Simulation summary

AlLaO₆ScY (space group R3, No. 146) by rSCAN -> average electron effective mass 0.69 m₀
MgSSeZn (space group P3m1, No. 156) by GLLB-SC -> average electron effective mass 0.18 m₀
InO₃Sc (space group R3m, No. 160) by DFT-LDA -> average electron effective mass 0.29 m₀
Ba₂O₆SnTi (space group P4/mmm, No. 123), at 6 GPa by MS2 -> average electron effective mass 0.69 m₀